Within r2SCAN meta-GGA, CdLu₂Pd₂ (space group P4/mbm, No. 127) is found to have a density of 10.72 g/cm³, a mean distance to the nearest neighbour of 2.842 Å, a lattice constant a of 7.616 Å, a lattice constant c of 3.605 Å and a mean distance from the Cd site to its 14 nearest neighbours of 3.284 Å.